Calculated properties

HSE06+SOC run on Na2ZnSi2O6 (Fdd2), holes (remark: The holes are so heavy that they may hop rather than move in bands, which the calculation assumes) finished: maximum PF/τ at 300 K = 9.1 ×10¹⁰ W/(m K² s), maximum PF/τ at 600 K = 9.6 ×10¹⁰ W/(m K² s), maximum PF/τ at 900 K = 9.0 ×10¹⁰ W/(m K² s)
HSE06+SOC run on CaSb2F12 (P-1), holes (remark: The holes are so heavy that they may hop rather than move in bands, which the calculation assumes) finished: maximum PF/τ at 300 K = 4.2 ×10¹⁰ W/(m K² s), maximum PF/τ at 600 K = 3.8 ×10¹⁰ W/(m K² s), maximum PF/τ at 900 K = 3.6 ×10¹⁰ W/(m K² s)